Simulation summary

Formula	Case	Method	Remark	Result
gas-phase ion-pair formation e⁻ + Mo(NtBu)H2 → MoH2⁻ + NtBu⁺ (rearranged) + e⁻	-	r2SCAN-D4//ωB97X-D3(BJ)	not checked against measurements	thermochemical threshold at 0 K 9.24 eV
otherwise clean Si(001)-2×1 with one P atom replacing the atom at the nearest equivalent top site not bonded to the site	reaction BH2* → BH* + H* (decomposition of an adsorbed fragment; the group's H moves to a surface Si atom that is three or more bonds from its site, and its B atom bonds to a surface Si atom that is two bonds from its site) at the two atoms of one dimer (Si-BH2 and Si-H), A = 2.36 nm² per surface cell	r2SCAN+rVV10	a bare dimer is flat rather than buckled in some state; the surface rearranged as it relaxed	difference in zero-point energy between products and reactants (products minus reactants) 0.01 eV
bond scission step SiCl2N(C(CH3)(NCH3))(CH3)* → SiClN(C(CH3)(NCH3))(CH3)* + Cl* on the Si termination of CoSi2(111)	-	harmonic transition-state theory on rev-vdW-DF2	this method missed its lab check on barriers	log10 of the rate constant of the forward reaction in s⁻¹ at 200 °C 6.4; log10 of the rate constant of the forward reaction in s⁻¹ at 300 °C 7.6; log10 of the rate constant of the forward reaction in s⁻¹ at 400 °C 8.4; log10 of the reverse rate constant in s⁻¹ at 300 °C, per site at unit coverages 8.9
the gas-phase dissociative electron attachment e⁻ + H2S2 → HSS + H⁻	parent molecule: disulfane	CCSD(T)//ωB97X-D3(BJ)	not checked against measurements	thermochemical threshold at 0 K 2.38 eV
amorphous InGaZnO4 of low density (4.75 g/cm³)	Zn atom (bonded to 4 O; 3.25 Å from the defect) at an O vacancy holding one H (charge +1; as H on metal; the missing O was bonded to 2 In and 1 Ga; nearest metals Ga at 1.8 Å, In at 2.3 Å, In at 2.7 Å, Zn at 3.2 Å and In at 3.5 Å)	LAK on r2SCAN geometries	such values missed their lab check; a learned potential made the glass	C_Q(⁶⁷Zn) 14.4 MHz
COOH adsorbate on Ir(111) with an existing adlayer of 1.9 C5H4Me per nm²	in-plane cell area 1.61 nm²	rev-vdW-DF2	-	net Bader charge of the adsorbate -0.34 e; ΔΦ_ads 0.07 eV; top harmonic vibrational frequency of the adsorbed species 3525 cm^-1
the gas-phase reaction [Y(OiPr)3]2 → 2 Y(OiPr)3	-	ωB97M(2)//PBE0-D3(BJ)	not checked against measurements	dissociation enthalpy ΔH at 298 K 288.1 kJ/mol
methylated amorphous SiO2 (a model of SiOCH), with 2.8 Si-CH3 and 1.4 OH per nm², carrying the product of O-H* + Ru(cymene)(chd) → O-Ru(cymene)(chd·H)*	reaction Ru(cymene)(chd·H)* + H2 → RuH(cymene)(chd·H)* + H* (with that H on an atom that held the fragment), A = 1.45 nm² per cell	ωB97M-V//r2SCAN+rVV10	not checked against measurements; a lower path may exist; one patch of a glass that a learned potential made; the slab may have a lower form	barrier height measured from the adsorbed state 1.11 eV; ΔE_TS (vs. separated reactants) 1.01 eV